Calculated properties

We ran DFT-r2SCAN on the Ti-Ni-Al compound Ti₂Ni₃Al [P4/mmm] and found that its interband ε2 (0.5 eV) is 87, its interband ε2 (0.75 eV) is 40, its interband ε2 (1 eV) is 25, its interband ε2 (1.25 eV) is 14, its interband ε2 (1.5 eV) is 10 and its interband ε2 (2 eV) is 9.5.
We ran r2SCAN+rVV10 on As2 Se3 [P3̄1c] and found that its interband ε2 (0.5 eV) is 7.5, its interband ε2 (0.75 eV) is 14, its interband ε2 (1 eV) is 14, its interband ε2 (1.25 eV) is 25, its interband ε2 (1.5 eV) is 23 and its interband ε2 (2 eV) is 34.
When Na3 P1 Te4 [I4̄3m] is calculated with r2SCAN+rVV10, the interband ε2 (0.5 eV) is 0.12, the interband ε2 (0.75 eV) is 0.16, the interband ε2 (1 eV) is 0.23, the interband ε2 (1.25 eV) is 0.33, the interband ε2 (1.5 eV) is 0.51 and the interband ε2 (2 eV) is 2.4.
When barium calcium germanide (BaCa₄Ge₃) [P4/mmm] is calculated with DFT-r2SCAN, the interband ε2 (3 eV) is 12 and the interband ε2 (5 eV) is 6.2.
We ran DFT-r2SCAN on the Y-Ni-Zn-Ga compound Y₂Ni₃ZnGa₄ [P4̄m2] and found that its interband ε2 (0.5 eV) is 82, its interband ε2 (0.75 eV) is 45, its interband ε2 (1 eV) is 29, its interband ε2 (1.25 eV) is 20, its interband ε2 (1.5 eV) is 17 and its interband ε2 (2 eV) is 11.
We ran r2SCAN+rVV10 on CsGa2Bi2 [I4/mmm] and found that its interband ε2 (3 eV) is 9.6 and its interband ε2 (5 eV) is 8.6.
We ran DFT-r2SCAN on lanthanum gallium germanide (La₂Ga₃Ge) [P6̄m2] and found that its interband ε2 (3 eV) is 14 and its interband ε2 (5 eV) is 8.8.
When the Ba-In-Sn compound Ba₂InSn₆ [P3̄m1] is calculated with DFT-r2SCAN, the interband ε2 (0.5 eV) is 92, the interband ε2 (0.75 eV) is 50, the interband ε2 (1 eV) is 30, the interband ε2 (1.25 eV) is 26, the interband ε2 (1.5 eV) is 25 and the interband ε2 (2 eV) is 20.
When the Rh-Bi compound RhBi₃ [Im3̄] is calculated with r2SCAN+rVV10, the interband ε2 (0.5 eV) is 11, the interband ε2 (0.75 eV) is 25, the interband ε2 (1 eV) is 44, the interband ε2 (1.25 eV) is 45, the interband ε2 (1.5 eV) is 48 and the interband ε2 (2 eV) is 32.
When the Mo-Pd-Au compound MoPd₄Au [Pmmm] is calculated with DFT-r2SCAN, the interband ε2 (0.5 eV) is 60, the interband ε2 (0.75 eV) is 58, the interband ε2 (1 eV) is 56, the interband ε2 (1.25 eV) is 52, the interband ε2 (1.5 eV) is 45 and the interband ε2 (2 eV) is 35.
When Am1 Eu1 O6 Ti1 Zr1 [F4̄3m] is calculated with r2SCAN+U, the interband ε2 (0.5 eV) is 7.1, the interband ε2 (0.75 eV) is 5.8, the interband ε2 (1 eV) is 6.3, the interband ε2 (1.25 eV) is 6.7, the interband ε2 (1.5 eV) is 2.2 and the interband ε2 (2 eV) is 0.37.
When SrAuGa4 [Cmcm] is calculated with DFT-r2SCAN, the interband ε2 (3 eV) is 12 and the interband ε2 (5 eV) is 4.6.